{"compound": "Al3 Cu3 Ni2", "space_group": "C2/m, No. 12", "system": "+1.5% biaxial strain parallel to (010)", "method": "PET-OMAD-S (machine-learned potential)", "atomic volume [Å^3/atom]": 12.4}